Calculated properties

When C_i migration in Ta2N (P-31m, trigonal) (ground state C_N with the N atom pushed out, slow axis [001]) is calculated with PBEsol + harmonic transition-state theory on rescaled r2SCAN geometries and vibrations (remark: not checked against measurements; the lowest interstitial has a host atom off its site, which may take a high barrier to reach; in the undisturbed crystal it would dissolve less, bind to vacancies more strongly and perhaps move faster; reaching this path from the most stable site may cost more), the log10 of the diffusion coefficient in m²/s at 100 °C is -57.3, the log10 of the diffusion coefficient in m²/s at 400 °C is -34.5, the log10 of the diffusion coefficient in m²/s at 800 °C is -24.0, the diffusion Ea (local Arrhenius slope, 400 °C) is 3.78 eV and the log₁₀ of the diffusivity prefactor in m²/s at 400 °C is -6.2.
We ran PBEsol + harmonic transition-state theory on rescaled r2SCAN geometries and vibrations on O_i migration in MoP (P-6m2, hexagonal) (fast-diffusion direction, almost isotropic) (remark: not checked against measurements) and found that its log10 of the diffusion coefficient in m²/s at 100 °C is -35.8, its log10 of the diffusion coefficient in m²/s at 400 °C is -22.3, its log10 of the diffusion coefficient in m²/s at 800 °C is -16.0, its diffusion Ea (local Arrhenius slope, 400 °C) is 2.25 eV and its log₁₀ of the diffusivity prefactor in m²/s at 400 °C is -5.5.
We ran PBEsol + harmonic transition-state theory on rescaled r2SCAN geometries and vibrations on an additional He atom in a-Ti35Si22N43 (avg. over cells, w/o tunneling) (remark: not checked against measurements; the glass itself settled at a site, which makes this unsure; a most stable site has a host atom moved to another place, and a lower one may have been missed; for H in metallic glasses such barriers are mostly above the measured ones; leaves out a cell whose lowest site has an imaginary mode; a learned potential made the glass; may be off by several orders of magnitude) and found that its log10 of the diffusion coefficient in m²/s at 25 °C is -41.6, its log10 of the diffusion coefficient in m²/s at 100 °C is -34.6 and its log10 of the diffusion coefficient in m²/s at 400 °C is -22.2.
We ran r2SCAN + harmonic transition-state theory on Ar_i migration in Al2Pt (Fm-3m, cubic) (in its equilibrium configuration Ar kicks out a host Pt atom and occupies its site) (remark: not checked against measurements; the lowest interstitial has a host atom off its site, which may take a high barrier to reach; in the undisturbed crystal it would dissolve less, bind to vacancies much more strongly and perhaps move faster; the saddle has a very soft mode, so its vibrations are rough; one saddle of the network is mostly a move of host atoms, with an assumed prefactor; reaching this path from the most stable site may cost more) and found that its log10 of the diffusion coefficient in m²/s at 100 °C is -30.9, its log10 of the diffusion coefficient in m²/s at 400 °C is -20.1, its log10 of the diffusion coefficient in m²/s at 800 °C is -15.1, its diffusion Ea (local Arrhenius slope, 400 °C) is 1.79 eV and its log₁₀ of the diffusivity prefactor in m²/s at 400 °C is -6.8.
We ran r2SCAN+rVV10 + harmonic transition-state theory on rescaled r2SCAN geometries and vibrations on Cl migration by the interstitial mechanism in NbB2 (P6/mmm) (in the slowest direction, within the (001) plane) (remark: not checked against measurements; the real crystal is probably full of vacancies, unlike this ideal one; the small cell strains the interstitial, raising its energy; the small cell strains the saddle, raising its energy; most of the impurity would be trapped at vacancies, so a measured diffusivity would be lower) and found that its log10 of the diffusion coefficient in m²/s at 100 °C is -17.2, its log10 of the diffusion coefficient in m²/s at 400 °C is -12.6, its log10 of the diffusion coefficient in m²/s at 800 °C is -10.5, its diffusion Ea (local Arrhenius slope, 400 °C) is 0.76 eV and its log₁₀ of the diffusivity prefactor in m²/s at 400 °C is -6.9.
We ran r2SCAN + harmonic transition-state theory on S_i migration in TaN (P-62m, hexagonal) (in its stable configuration S displaces N and occupies its site, along [001], where diffusion is fastest) (remark: not checked against measurements; the small cell strains the interstitial, raising its energy; the small cell strains the saddle, raising its energy; one saddle of the network is mostly a move of host atoms, with an assumed prefactor; a lower path may have been missed; most of the impurity would be trapped at vacancies, so a measured diffusivity would be lower) and found that its log10 of the diffusion coefficient in m²/s at 100 °C is -70.4, its log10 of the diffusion coefficient in m²/s at 400 °C is -42.3, its log10 of the diffusion coefficient in m²/s at 800 °C is -29.2, its diffusion Ea (local Arrhenius slope, 400 °C) is 4.67 eV and its log₁₀ of the diffusivity prefactor in m²/s at 400 °C is -7.3.
We ran r2SCAN + harmonic transition-state theory on H_i migration in Ta4N5 (I4/m, tetragonal) (tunneling neglected, along the fastest diffusion direction, almost isotropic) (remark: not checked against measurements) and found that its log10 of the diffusion coefficient in m²/s at 100 °C is -32.0, its log10 of the diffusion coefficient in m²/s at 400 °C is -20.3, its log10 of the diffusion coefficient in m²/s at 800 °C is -14.8, its diffusion Ea (local Arrhenius slope, 400 °C) is 1.96 eV and its log₁₀ of the diffusivity prefactor in m²/s at 400 °C is -5.7.
When H_i migration in TaSi2 (P6_222, hexagonal) (parallel to [001] (direction of maximum diffusivity), quantum tunneling not included) is calculated with PBEsol + harmonic transition-state theory on rescaled r2SCAN geometries and vibrations (remark: not checked against measurements), the log10 of the diffusion coefficient in m²/s at 100 °C is -12.8, the log10 of the diffusion coefficient in m²/s at 400 °C is -9.7, the log10 of the diffusion coefficient in m²/s at 800 °C is -8.1, the diffusion Ea (local Arrhenius slope, 400 °C) is 0.53 eV and the log₁₀ of the diffusivity prefactor in m²/s at 400 °C is -5.7.
We ran r2SCAN + harmonic transition-state theory on O_i migration in CoSi2 (Fm-3m, cubic) (remark: not checked against measurements; one saddle of the network is mostly a move of host atoms, with an assumed prefactor; one hop wasn't confirmed by a DFT saddle, so a barrier may be higher) and found that its log10 of the diffusion coefficient in m²/s at 100 °C is -23.0, its log10 of the diffusion coefficient in m²/s at 400 °C is -15.9, its log10 of the diffusion coefficient in m²/s at 800 °C is -12.6, its diffusion Ea (local Arrhenius slope, 400 °C) is 1.18 eV and its log₁₀ of the diffusivity prefactor in m²/s at 400 °C is -7.1.
When C migration by the interstitial mechanism in TiB2 (P6/mmm) (in the fastest direction, within the (001) plane) is calculated with RPBE + harmonic transition-state theory on rescaled r2SCAN geometries and vibrations (remark: not checked against measurements; one hop wasn't confirmed by a DFT saddle, so a barrier may be higher; most of the impurity would be trapped at vacancies, so a measured diffusivity would be lower; reaching this path from the most stable site may cost more), the log10 of the diffusion coefficient in m²/s at 100 °C is -8.5, the log10 of the diffusion coefficient in m²/s at 400 °C is -8.2, the log10 of the diffusion coefficient in m²/s at 800 °C is -8.0, the diffusion Ea (local Arrhenius slope, 400 °C) is 0.06 eV and the log₁₀ of the diffusivity prefactor in m²/s at 400 °C is -7.8.
When I migration by the interstitial mechanism in TiSi2 (Cmcm) (at rest I takes a site of Si and pushes that atom out, in the fastest direction, along [001]) is calculated with r2SCAN+rVV10 + harmonic transition-state theory on rescaled r2SCAN geometries and vibrations (remark: not checked against measurements; the lowest interstitial has a host atom off its site, which may take a high barrier to reach; the small cell strains the interstitial, raising its energy; the small cell strains the saddle, raising its energy; a lower path may have been missed; most of the impurity would be trapped at vacancies, so a measured diffusivity would be lower; reaching this path from the most stable site may cost more), the log10 of the diffusion coefficient in m²/s at 100 °C is -39.1, the log10 of the diffusion coefficient in m²/s at 400 °C is -24.8, the log10 of the diffusion coefficient in m²/s at 800 °C is -18.1, the diffusion Ea (local Arrhenius slope, 400 °C) is 2.39 eV and the log₁₀ of the diffusivity prefactor in m²/s at 400 °C is -6.9.
When He migration by the interstitial mechanism in Ta (P42/mnm) (in the fastest direction, nearly isotropic) is calculated with r2SCAN + harmonic transition-state theory (remark: not checked against measurements), the log10 of the diffusion coefficient in m²/s at 100 °C is -12.8, the log10 of the diffusion coefficient in m²/s at 400 °C is -9.9, the log10 of the diffusion coefficient in m²/s at 800 °C is -8.6, the diffusion Ea (local Arrhenius slope, 400 °C) is 0.49 eV and the log₁₀ of the diffusivity prefactor in m²/s at 400 °C is -6.2.
When an additional F atom in a-Ta50N32O18 (avg. over cells, w/o tunneling) is calculated with r2SCAN + harmonic transition-state theory (remark: not checked against measurements; a site's energy may be too low, if the glass itself settled; a cell of the glass isn't fully settled; the settled glass's own saddles weren't calculated, which makes the barrier unsure; a most stable site has a host atom moved to another place, and a lower one may have been missed; for H in metallic glasses such barriers are mostly above the measured ones; a learned potential made the glass; may be off by several orders of magnitude), the log10 of the diffusion coefficient in m²/s at 25 °C is -59.8, the log10 of the diffusion coefficient in m²/s at 100 °C is -49.2 and the log10 of the diffusion coefficient in m²/s at 400 °C is -30.2.
When O migration by the interstitial mechanism in NiSi (Pnma) (in the slowest direction, along [100]) is calculated with RPBE + harmonic transition-state theory on rescaled r2SCAN geometries and vibrations (remark: not checked against measurements), the log10 of the diffusion coefficient in m²/s at 100 °C is -17.1, the log10 of the diffusion coefficient in m²/s at 400 °C is -12.3, the log10 of the diffusion coefficient in m²/s at 800 °C is -10.2, the diffusion Ea (local Arrhenius slope, 400 °C) is 0.78 eV and the log₁₀ of the diffusivity prefactor in m²/s at 400 °C is -6.5.
When H migration by the interstitial mechanism in Ta5N6 (P63/mcm) (no tunneling, in the slowest direction, within the (001) plane) is calculated with RPBE + harmonic transition-state theory on rescaled r2SCAN geometries and vibrations (remark: not checked against measurements; the real crystal is probably full of vacancies, unlike this ideal one; most of the impurity would be trapped at vacancies, so a measured diffusivity would be lower), the log10 of the diffusion coefficient in m²/s at 100 °C is -40.1, the log10 of the diffusion coefficient in m²/s at 400 °C is -24.8, the log10 of the diffusion coefficient in m²/s at 800 °C is -17.7, the diffusion Ea (local Arrhenius slope, 400 °C) is 2.54 eV and the log₁₀ of the diffusivity prefactor in m²/s at 400 °C is -5.7.
We ran r2SCAN+rVV10 + harmonic transition-state theory on rescaled r2SCAN geometries and vibrations on He_i migration in Al2Au (Fm-3m, cubic) (path involves Al kick-out, forming He_Al) (remark: not checked against measurements) and found that its log10 of the diffusion coefficient in m²/s at 100 °C is -37.3, its log10 of the diffusion coefficient in m²/s at 400 °C is -23.0, its log10 of the diffusion coefficient in m²/s at 800 °C is -16.4, its diffusion Ea (local Arrhenius slope, 400 °C) is 2.38 eV and its log₁₀ of the diffusivity prefactor in m²/s at 400 °C is -5.2.